With DFT-PBEsol, we obtain for HfMoSi [P-62m, No. 189] (remark: doubtful) an electrical resistivity at 300 K of 107.8 micro-ohm cm.
With PET-OMat-S (machine-learned potential), we obtain for PbSi4C [Imm2] a bulk elastic modulus of 81 GPa.
Calculations on Co2ZrGe2 [I4/mmm, No. 139] (+0.8% (110) biaxial strain) with DFT-PBEsol yield a wavenumber of the lowest-lying optical phonon at the Brillouin zone centre (negative if imaginary) of 138.9 1/cm.
Calculations on CrRh2Sn [I4/mmm, No. 139] with DFT-r2SCAN yield a theoretical electronic band gap of 0.00 eV.
Calculations on MgTe [R-3m] (-1% uniaxial strain along [11-20]) with PET-OMat-S+D3(BJ) (machine-learned potential) (remark: without LO-TO splitting) yield a maximum zone-center phonon frequency (no LO-TO splitting) of 262 1/cm.
Calculations on Pb2Sn2Se2TeS [Cm, No. 8] with LMBJ yield a theoretical electronic band gap of 0.66 eV.
Calculations on CsNdS2 [P63/mmc] with DFT-PBEsol yield a magnetic moment of 0.75 μ_B/atom.
With DFT (LDA), we obtain for Ca2AuAl7 [P4mm, No. 99] a theoretical electronic band gap of 0.00 eV.
Calculations on Ti4AlO2S [P-6m2] with WC yield a V/N of 12.4 Å3/atom.
Calculations on MgScCu4 [F-43m, No. 216] with HISS yield a Poisson's ratio (Voigt–Reuss–Hill average) of 0.262, an aggregate compressional wave velocity V_P of 5.299 km s⁻¹, a polycrystalline shear wave velocity of 3.008 km s⁻¹ and a Debye temperature from elastic constants of 405.3 K.
Calculations on AgHg2AlTe4 [I-42m, No. 121] (under 1.5 GPa) with PET-OMat-S (machine-learned potential) yield a wavenumber of the lowest-lying optical phonon at the Brillouin zone centre (negative if imaginary) of 22.96 1/cm.
With DFT (LDA), we obtain for Hg2OS [Cm, No. 8] (remark: doubtful: it includes the strain energy of another functional's geometry) a ΔE_f of -0.31 eV/atom.
Calculations on Mn2CoAl [F-43m, No. 216] (uniaxial strain ∥ [001]: -1%) with DFT-r2SCAN yield a highest spin magnetic moment among all atomic sites of 3.663 Bohr magnetons, an E(ε) − E(0) of 0.184 meV per atom and a uniaxial tensile stress (negative in compression) of -0.454 GPa.
Calculations on SeO2 [Pmc2_1, No. 26] with HSE06+D3 yield a wavenumber of the lowest-lying optical phonon at the Brillouin zone centre (negative if imaginary) of 34.76 1/cm.
With DFT-r2SCAN, we obtain for cubic InN a length of lattice vector a of 4.999 Å, a mass density of 6.848 g/cm³, a nearest-neighbor distance averaged over all atoms of 2.165 Å and an In–neighbour distance averaged over the 4 closest atoms of 2.165 Å. Experimentally, it has a = 4.98 Å (cubic, 300 K) and a density of 6.97 g/cm³ (cubic, X-ray).
Calculations on InAl4P3As2 [Imm2, No. 44] with DFT (LDA) yield an aggregate compressional wave velocity V_P of 6.214 km s⁻¹, a polycrystalline shear wave velocity of 3.493 km s⁻¹ and a Debye temperature from elastic constants of 414.1 K.